Compound & Space group & Case & Theory & Remark & Result \\
\hline
ordered Hf0.5Zr0.5O2 & Pc & H_i-F_O pair, polar orthorhombic phase, Hf and Zr in alternate (001) planes, charge +1, spin 1/2, on the O site with 1 Hf and 2 Zr at a mean 2.11 Å, about C1 symmetry, nucleus: Zr with 6 O at 2.10 to 2.40 Å and 1 F at 2.20 Å, with the most spin & r²SCAN on HSE06 geometries & this charge is never the stable one & atomic spin population (Voronoi partitioning) 0.413 electrons \\
Si (elemental silicon) & - & V_Si-Sn_Si pair, charge -1, spin 1/2, about C2h symmetry, nucleus: Si with 4 Si at 2.36 to 2.38 Å, 6.69 Å from the atom with the most spin, mean of 2 alike & HSE06 & sensitive to the k-mesh & atomic spin population (Voronoi partitioning) -0.005 electrons; local s-channel spin population (PAW-sphere projection) -0.001 electrons; net p-electron spin within the atom's projector augmented-wave sphere -0.002 electrons \\
alpha-aluminium oxide & R-3c & C_Al, charge +3, spin 1, about C1 symmetry, nucleus: Al with 6 O at 1.83 to 1.99 Å, 1.85 Å from the atom with the most spin & r²SCAN on HSE06 geometries & - & atomic spin population (Voronoi partitioning) -0.008 electrons \\
4H-carborundum & - & F_C, 4H polytype, charge +2, spin 1/2, on the quasi-cubic site of C, about Cs symmetry, nucleus: Si with 4 C at 1.87 to 1.89 Å, 3.08 Å from the atom with the most spin & PBEsol on HSE06 geometries & this charge is never the stable one & atomic spin population (Voronoi partitioning) 0.010 electrons \\
beta-trisilicon tetranitride & - & H_i-C_Si pair, charge 0, spin 1/2, about Cs symmetry, nucleus: Si with 4 N at 1.72 to 1.77 Å, 2.79 Å from the atom with the most spin, mean of 2 alike & PBEsol on HSE06 geometries & this charge is never the stable one & atomic spin population (Voronoi partitioning) 0.014 electrons \\
zinc-blende GaP & F-43m & O on P's site, charge 0, spin 1/2, about C3v symmetry, nucleus: Ga with 3 P at 2.36 Å, with the most spin & DD-PBE0 on HSE06 geometries & - & atomic spin population (Voronoi partitioning) 0.349 electrons \\
monoclinic hafnium dioxide & - & V_O-Y_Hf pair, charge 0, spin 1/2, on the O site with 3 Hf at a mean 2.08 Å, about C1 symmetry, nucleus: Hf with 6 O at 2.03 to 2.22 Å, with the most spin & DD-PBE0 on HSE06 geometries & - & atomic spin population (Voronoi partitioning) 0.290 electrons \\
alpha-quartz silicon(IV) oxide & - & F_i, charge 0, spin 1/2, about C1 symmetry, nucleus: F with 1 Si at 1.62 Å, part of the defect, 3.64 Å from the atom with the most spin & PBEsol on HSE06 geometries & - & atomic spin population (Voronoi partitioning) 0.014 electrons \\